{"compound": "Br2 O2 Sr2 Zn1", "space_group": "No. 12", "system": "(100) plane strained biaxially by +0.5%", "method": "DFT (r2SCAN)", "longest O–X distance (X = first-shell neighbor) [angstrom]": 1.790, "ε_⊥ (normal to the (100) plane) [%]": -0.349}
{"compound": "α-PbO2-type GeO2", "space_group": "Pbcn", "system": "-1.5% biaxial strain in the (001) plane", "method": "DFT (r2SCAN)", "longest O–X distance (X = first-shell neighbor) [angstrom]": 1.910, "ε_⊥ (normal to the (001) plane) [%]": 1.062}
{"compound": "I2 Mo1 O2", "space_group": "No. 15", "system": "pressure: 2 GPa", "method": "r²SCAN+rVV10", "longest O–X distance (X = first-shell neighbor) [angstrom]": 1.872, "relative change in volume ΔV/V_0 [%]": -5.077}
{"compound": "In2O3", "space_group": "Pbcn", "system": "+0.75% uniaxial strain along [010]", "method": "DFT (r2SCAN)", "longest O–X distance (X = first-shell neighbor) [angstrom]": 2.291, "average transverse strain [%]": -0.235}
{"compound": "β-Al2TiO5", "method": "DFT (r2SCAN)", "longest O–X distance (X = first-shell neighbor) [angstrom]": 2.142}
{"compound": "O4 Pb3", "space_group": "No. 55", "system": "(100) plane strained biaxially by +0.75%", "method": "DFT (r2SCAN)", "longest O–X distance (X = first-shell neighbor) [angstrom]": 2.543, "ε_⊥ (normal to the (100) plane) [%]": -0.379}
{"compound": "O3 Ti1 Zn1", "space_group": "No. 36", "system": "+1.5% uniaxial deformation along [010]", "method": "DFT (r2SCAN)", "longest O–X distance (X = first-shell neighbor) [angstrom]": 2.144, "average transverse strain [%]": -0.370}
{"compound": "Mg1 O3 Si1", "space_group": "No. 12", "system": "(001) plane strained biaxially by +2.4%", "method": "DFT (r2SCAN)", "longest O–X distance (X = first-shell neighbor) [angstrom]": 1.715, "ε_⊥ (normal to the (001) plane) [%]": -0.781}
{"compound": "KAuO2", "space_group": "Cmcm", "system": "-0.75% biaxial strain in the (001) plane", "method": "DFT (r2SCAN)", "longest O–X distance (X = first-shell neighbor) [angstrom]": 2.010, "ε_⊥ (normal to the (001) plane) [%]": 0.212}
{"compound": "Al1 In1 O6 Y2", "space_group": "No. 8", "system": "(100) plane strained biaxially by -1%", "method": "hybrid DFT (HSE06)", "longest O–X distance (X = first-shell neighbor) [angstrom]": 2.320, "ε_⊥ (normal to the (100) plane) [%]": 0.972}
{"compound": "In1 O4 V1", "space_group": "No. 63", "system": "(100) plane strained biaxially by +1.5%", "method": "DFT (r2SCAN)", "longest O–X distance (X = first-shell neighbor) [angstrom]": 1.773, "ε_⊥ (normal to the (100) plane) [%]": -1.000}
{"compound": "Ba2 Cu1 O3", "space_group": "No. 71", "system": "(001) plane strained biaxially by +0.75%", "method": "DFT (r2SCAN)", "longest O–X distance (X = first-shell neighbor) [angstrom]": 2.074, "ε_⊥ (normal to the (001) plane) [%]": -0.551}
{"compound": "β-Ga2O3", "space_group": "No. 12", "system": "(010) plane strained biaxially by -1.5%", "method": "DFT (r2SCAN)", "longest O–X distance (X = first-shell neighbor) [angstrom]": 2.072, "ε_⊥ (normal to the (010) plane) [%]": 0.943}
{"compound": "Al2O3", "space_group": "Cmc21", "system": "+3% biaxial strain in the (001) plane", "method": "DFT (r2SCAN)", "longest O–X distance (X = first-shell neighbor) [angstrom]": 1.828, "ε_⊥ (normal to the (001) plane) [%]": -1.894}
{"compound": "Ge1 O4 Sr2", "space_group": "No. 40", "system": "(010) plane strained biaxially by -1%", "method": "DFT (r2SCAN)", "longest O–X distance (X = first-shell neighbor) [angstrom]": 1.771, "ε_⊥ (normal to the (010) plane) [%]": 1.510}
{"compound": "Cd1 O6 Pt1 Sn2", "space_group": "No. 65", "method": "DFT (r2SCAN)", "longest O–X distance (X = first-shell neighbor) [angstrom]": 2.348}
{"compound": "Ca1 Nb2 O6", "space_group": "No. 12", "system": "(001) plane strained biaxially by +0.5%", "method": "DFT (r2SCAN)", "longest O–X distance (X = first-shell neighbor) [angstrom]": 2.231, "ε_⊥ (normal to the (001) plane) [%]": -0.491}
{"compound": "Cu1 O3 Si1", "space_group": "No. 51", "system": "(001) plane strained biaxially by +1%", "method": "r²SCAN+D3(BJ)", "remark": "not the ground state", "longest O–X distance (X = first-shell neighbor) [angstrom]": 1.666, "ε_⊥ (normal to the (001) plane) [%]": -1.346}
{"compound": "O2 Sr1", "space_group": "No. 63", "system": "-2% uniaxial deformation along [100]", "method": "DFT (r2SCAN)", "longest O–X distance (X = first-shell neighbor) [angstrom]": 1.497, "average transverse strain [%]": 0.726}
{"compound": "K2TaNbO6", "space_group": "Imm2", "system": "+2% biaxial strain in the (010) plane", "method": "DFT (r2SCAN)", "longest O–X distance (X = first-shell neighbor) [angstrom]": 2.230, "ε_⊥ (normal to the (010) plane) [%]": -0.984}
{"compound": "Zn2SiO4-III", "space_group": "Pnma", "system": "+0.5% biaxial strain in the (010) plane", "method": "DFT (r2SCAN)", "longest O–X distance (X = first-shell neighbor) [angstrom]": 1.634, "ε_⊥ (normal to the (010) plane) [%]": -0.477}
{"compound": "N1 O1 S2", "space_group": "No. 2", "system": "pressure: 4 GPa", "method": "r²SCAN+D3(BJ)", "longest O–X distance (X = first-shell neighbor) [angstrom]": 1.470, "relative change in volume ΔV/V_0 [%]": -17.21}
{"compound": "Hf1 O4 Sr2", "space_group": "No. 55", "method": "hybrid DFT (HSE06)", "longest O–X distance (X = first-shell neighbor) [angstrom]": 2.164}
{"compound": "SiO2", "space_group": "C2221", "method": "DFT (r2SCAN)", "longest O–X distance (X = first-shell neighbor) [angstrom]": 1.614}
{"compound": "Ca2 Cu1 O3", "space_group": "No. 71", "system": "+1% uniaxial deformation along [001]", "method": "DFT (r2SCAN)", "longest O–X distance (X = first-shell neighbor) [angstrom]": 1.953, "average transverse strain [%]": -0.291}
{"compound": "alpha-Zn2V2O7", "system": "(001) plane strained biaxially by +2%", "method": "DFT (r2SCAN)", "longest O–X distance (X = first-shell neighbor) [angstrom]": 1.776, "ε_⊥ (normal to the (001) plane) [%]": -1.677}
{"compound": "Bi4Se3O4", "space_group": "Amm2", "system": "-1.2% biaxial strain in the (010) plane", "method": "hybrid DFT (HSE06)", "longest O–X distance (X = first-shell neighbor) [angstrom]": 2.430, "ε_⊥ (normal to the (010) plane) [%]": 0.921}
{"compound": "O5 Ta2", "space_group": "No. 12", "method": "DFT (r2SCAN)", "longest O–X distance (X = first-shell neighbor) [angstrom]": 2.089}
{"compound": "In2 O7 Ti2", "space_group": "No. 12", "system": "(001) plane strained biaxially by -2%", "method": "hybrid DFT (HSE06)", "longest O–X distance (X = first-shell neighbor) [angstrom]": 1.882, "ε_⊥ (normal to the (001) plane) [%]": 2.217}
{"compound": "ZrGeO4", "space_group": "Cmmm", "system": "-1.5% biaxial strain in the (010) plane", "method": "DFT (r2SCAN)", "longest O–X distance (X = first-shell neighbor) [angstrom]": 2.122, "ε_⊥ (normal to the (010) plane) [%]": 0.318}
{"compound": "Ge1 O8 Si1 Sr4", "space_group": "No. 22", "method": "hybrid DFT (HSE06)", "longest O–X distance (X = first-shell neighbor) [angstrom]": 1.758}
{"compound": "Mg1 O3 Sn1", "space_group": "No. 11", "system": "(001) plane strained biaxially by +1.5%", "method": "r²SCAN+D3(BJ)", "longest O–X distance (X = first-shell neighbor) [angstrom]": 2.218, "ε_⊥ (normal to the (001) plane) [%]": -1.116}